Sn5Po6 (space group C2/m, #12) by r2SCAN+rVV10 => Bader partial charge averaged over Sn sites 0.50 e, Bader partial charge averaged over Po sites -0.41 e
Ir4Ge5 (space group P21/m, #11) by r²SCAN => Bader partial charge averaged over Ir sites -0.72 e, Bader partial charge averaged over Ge sites 0.58 e
Cu4Te3S (space group Pmn21, #31) by r²SCAN => Bader partial charge averaged over Cu sites 0.33 e, Bader partial charge averaged over Te sites -0.19 e, Bader partial charge averaged over S sites -0.75 e
Bi2ZrS5 (space group Cmcm) by r2SCAN+rVV10 => Bader partial charge averaged over Bi sites 1.45 e, Bader partial charge averaged over Zr sites 2.20 e, Bader partial charge averaged over S sites -1.02 e